Computed values

| Crystal | Symmetry | System | Functional | Remark | Result | lab value |
|---|---|---|---|---|---|---|
| orthorhombic SrMgAu | Pnma | - | PBE | - | volume per atom 26.8 Å³ per atom | - |
| tetragonal Sc3PtC | P4/mmm | - | r2SCAN | - | formation enthalpy -0.88 eV/atom | - |
| tetragonal niobium oxytrichloride | P-421m | - | r2SCAN+rVV10 | - | bulk modulus B0 18 GPa | - |
| hexagonal Tb3HO4 | P-6m2 | - | r2SCAN | - | formation enthalpy -3.26 eV/atom | - |
| orthorhombic NaBiCu2O4 | Cmcm | - | r2SCAN | - | maximum altermagnetic splitting ΔE_max 0.13 eV; average altermagnetic (AM) splitting of opposite-spin bands 0.020 eV; E(lowest non-altermagnetic order) − E(lowest altermagnetic order) 3.0 meV per magnetic atom | - |
| tetragonal calcium ferrite | I-4 | - | PBE | - | formation enthalpy -1.79 eV/atom | CaFe2O4 (Pnma): formation enthalpy = -1476.5 kJ/mol (298 K) |
| cubic TaOsZnAl | F-43m | - | r2SCANh | - | formation enthalpy -0.40 eV/atom | - |
| monoclinic Rb2CoO3 | C2/m | - | r2SCAN | - | computed Eg^dir 1.32 eV | - |
| ilmenite-type manganese metastannate | - | - | r2SCAN+rVV10 | - | volumetric mass density 6.18 g cm⁻³; energy relative to competing phases 31 meV per atom; crystal binding energy relative to isolated atoms 5.03 eV/atom | - |
| orthorhombic SrFe2O4 | Pmna | - | r2SCAN+U | - | volumetric mass density 4.40 g cm⁻³; energy relative to competing phases 95 meV per atom | - |
| tetragonal La4Y7Mg7Cu2 | P4mm | - | r2SCAN | - | computed electronic band gap 0.00 eV | - |
| tetragonal AuAlO2 | I41/a | - | r2SCAN+rVV10 | - | volumetric mass density 7.96 g cm⁻³; energy relative to competing phases 451 meV per atom; crystal binding energy relative to isolated atoms 5.01 eV/atom | - |
| hexagonal Ba3PdS5 | P63/mcm | - | r2SCAN+rVV10 | - | largest atomic magnetic moment 0.43 Bohr magnetons; magnetic polarization J 0.05 T; magnitude of the spin polarisation of the Fermi-level density of states 19 %; E(lowest non-FM order) − E(FM) 3 meV per magnetic atom | - |
| PbPt2I6 | P-1 | - | r2SCAN+rVV10 | - | volumetric mass density 6.83 g cm⁻³; crystal binding energy relative to isolated atoms 2.93 eV/atom | - |
| cubic Rb2CrCl6 | Fm-3m | - | r2SCAN+U+rVV10 | - | volume per atom 25.8 Å³ per atom | - |
| triclinic C2H3N2Br2 | P-1 | - | r2SCAN+D4 | - | volumetric mass density 2.61 g cm⁻³ | - |
| RbTaF6 | P42/mcm | - | r2SCAN | - | net magnetic moment μ 0.00 μB per atom | - |
| rhombohedral La2ScAlO6 | R-3 | - | HSE06 | - | volume per atom 12.0 Å³ per atom | - |
| triclinic ferric oxide | P1 | - | r2SCAN+U | - | largest atomic magnetic moment 3.95 Bohr magnetons | Fe2O3 (hematite, R-3c): ordered moment = 4.9 μB (for Fe, bulk) |
| cubic K4PdSn4 | F-43m | - | PBE | - | volumetric mass density 4.05 g cm⁻³; energy relative to competing phases 193 meV per atom; crystal binding energy relative to isolated atoms 2.37 eV/atom; total density of states (TDOS) at EF 0.13 per eV per atom | - |
| KMg2PCl2 | P-3m1 | - | r2SCAN+rVV10 | - | volume per atom 25.7 Å³ per atom | - |
| cubic strontium zirconate | Pm-3m | - | HSE06 | - | computed Eg^dir 5.27 eV | - |
| GdNiGa | P-62m | - | r2SCAN | - | largest atomic magnetic moment 7.10 Bohr magnetons; magnetic polarization J 1.61 T; magnitude of the spin polarisation of the Fermi-level density of states 1 %; E(lowest non-FM order) − E(FM) 1 meV per magnetic atom | - |
| tetragonal Sr9Ca4 | I4/m | nonmagnetic calculation | PBE | - | volumetric mass density 2.42 g cm⁻³; crystal binding energy relative to isolated atoms 1.68 eV/atom; total density of states (TDOS) at EF 1.36 per eV per atom | - |
| tetragonal Tl2CdSnS4 | P4/nbm | - | HSE06 | - | computed Eg^dir 1.47 eV | - |
| CsLuO2 | P4/nmm | - | PBE | - | volume per atom 21.7 Å³ per atom | - |
| ScMgIn | P63/mmc | - | PBEsol | - | computed electronic band gap 0.00 eV | - |
| hexagonal TiNiGa | P63/mmc | - | r2SCAN | the magnetic order is undecided | largest atomic magnetic moment 0.46 Bohr magnetons; magnetic polarization J 0.16 T; magnitude of the spin polarisation of the Fermi-level density of states 1 %; E(lowest non-FM order) − E(FM) 0.0 meV per magnetic atom | - |
| trigonal LiMgFeF6 | P312 | - | r2SCAN+U | - | largest atomic magnetic moment 4.09 Bohr magnetons; magnetic polarization J 0.00 T; E(lowest non-FM order) − E(FM) -1 meV per magnetic atom | - |
| Cr2TiO4 | Fd-3m | - | r2SCAN+U | - | volumetric mass density 4.64 g cm⁻³; energy relative to competing phases 139 meV per atom | - |
| tetragonal LiRhPtAl4 | P4/mmm | - | PBE | - | volume per atom 15.4 Å³ per atom | - |
| cubic cobalt(II) oxide | Fm-3m | - | HSE06 | - | computed Eg^dir 4.22 eV | - |